DFT results

| compound | system | theory | remark | result |
|---|---|---|---|---|
| polar Pca2₁ phase of Hf0.5Zr0.5O2 with 6.25 cat.% Al and F on 3.12% of anion sites | stress-free, one quasi-random Hf15Zr15Al2O62F2 cell | r2SCAN+rVV10 | - | mean static permittivity (at fixed strain) 22.6; static permittivity along the long axis a (at fixed strain) 19.0; static permittivity along b (at fixed strain) 24.2; static permittivity along the polar axis c (at fixed strain) 24.7 |
| polar Pca2₁ phase of ZrO2 with 6.25 cat.% Al and Cl on 3.12% of anion sites | stress-free, one quasi-random Zr30Al2O62Cl2 cell | HSE06 | - | mean static permittivity (at fixed strain) 26.3; static permittivity along the long axis a (at fixed strain) 19.7; static permittivity along b (at fixed strain) 28.2; static permittivity along the polar axis c (at fixed strain) 31.1 |
| Hf0.5Zr0.5O2 in the monoclinic P21/c phase, Al substituting on 6.25% of cation sites and H on 3.12% of anion sites | stress-free, one quasi-random Hf15Zr15Al2O62H2 cell | r²SCAN | - | mean static permittivity (at fixed strain) 18.3; lowest principal static permittivity (at fixed strain) 15.4; middle principal static permittivity (at fixed strain) 18.8; highest principal static permittivity (at fixed strain) 20.8 |
| strontium-doped Hf0.5Zr0.5O2 in the polar Pca2_1 phase, Sr on 6.25% of cation sites with compensating V_O on 3.12% of O sites | (001) film at +2% biaxial strain, one quasi-random Hf15Zr15Sr2O62 cell | r2SCAN+rVV10 | not checked against measurements | mean static permittivity (at fixed strain) 25.7; static permittivity normal to the film (at fixed strain) 27.3; mean optical permittivity 4.76; static permittivity along the long axis a (at fixed strain) 22.6; static permittivity along b (at fixed strain) 27.2; static permittivity along the polar axis c (at fixed strain) 27.3 |
| Ca/Nb co-substituted Pca2₁ ZrO2 (Ca on 6.25% of cation sites, Nb on 12.5% of cation sites) | stress-free, one quasi-random Zr26Nb4Ca2O64 cell | r2SCAN+rVV10 | - | mean static permittivity (at fixed strain) 28.3; static permittivity along the long axis a (at fixed strain) 22.8; static permittivity along b (at fixed strain) 32.5; static permittivity along the polar axis c (at fixed strain) 29.6 |
| ZrO2 in the monoclinic P21/c phase, Y substituting on 3.12% of cation sites and H on 1.56% of anion sites | stress-free, one quasi-random Zr31YO63H cell | r2SCAN+rVV10 | - | mean static permittivity (at fixed strain) 19.4; lowest principal static permittivity (at fixed strain) 16.0; middle principal static permittivity (at fixed strain) 20.4; highest principal static permittivity (at fixed strain) 21.9 |
| perovskite BaTiO3 supercell of 8 formula units with 1 Ti replaced by Mg and another 1 by W | lowest arrangement found, stress-free, space group Cm, pseudocubic axes a ≤ b ≤ c, single domain at 0 K and fixed strain | r2SCAN+rVV10 with PBEsol's Born charges and ε∞ | this method missed its lab check; the cell is polar, so this may be a frozen ferroelectric's response | mean static permittivity 69.1; static permittivity along a 86.5; static permittivity along b 86.5; static permittivity along c 34.4 |
| Ga/V co-substituted Pca2₁ ZrO2 (Ga on 9.38% of cation sites, V on 9.38% of cation sites) | stress-free, one quasi-random Zr26Ga3V3O64 cell | r2SCAN+rVV10 | the polar phase is strongly distorted | mean static permittivity (at fixed strain) 35.8; static permittivity along the long axis a (at fixed strain) 29.2; static permittivity along b (at fixed strain) 35.1; static permittivity along the polar axis c (at fixed strain) 43.1 |
| Mg/Sb co-substituted anatase TiO2 with 1 Mg and 2 Sb on the Ti sublattice per 16 f.u. | lowest arrangement found, stress-free, space group C2, the ideal anatase cell's axes a ≤ b, single domain at 0 K and fixed strain | PBEsol | the same calculation in r2SCAN+rVV10 missed its lab check | mean static permittivity 41.5; static permittivity along a 50.5; static permittivity along b 50.5; static permittivity along c 23.4 |
| perovskite-phase BaTiO3 with Na occupying 2 of the Ba sites and Nb occupying 2 of the Ti sites in 8 formula units | one quasi-random cell, stress-free, space group Cm, pseudocubic axes a ≤ b ≤ c, single domain at 0 K and fixed strain | LDA | the same calculation in r2SCAN+rVV10 missed its lab check; the cell is polar, so this may be a frozen ferroelectric's response | mean static permittivity 112; static permittivity along a 146; static permittivity along b 146; static permittivity along c 46.1 |
| Ti-doped polar orthorhombic Hf0.25Zr0.75O2 (Pca2₁) with Ti on 6.25% of cation sites | stress-free, one quasi-random Zr23Hf7Ti2O64 cell | HSE06 | - | mean static permittivity (at fixed strain) 26.1; static permittivity along the long axis a (at fixed strain) 21.7; static permittivity along b (at fixed strain) 28.0; static permittivity along the polar axis c (at fixed strain) 28.6 |
| gadolinium-doped HfO2 in the polar Pca2_1 phase, Gd on 12.5% of cation sites with compensating V_O on 3.12% of O sites | (111) film at 0% biaxial strain, one quasi-random Hf28Gd4O62 cell | r2SCAN+rVV10 | not checked against measurements | mean static permittivity (at fixed strain) 22.2; static permittivity normal to the film (at fixed strain) 21.6; mean optical permittivity 4.62; static permittivity along the long axis a (at fixed strain) 19.4; static permittivity along b (at fixed strain) 22.6; static permittivity along the polar axis c (at fixed strain) 24.6 |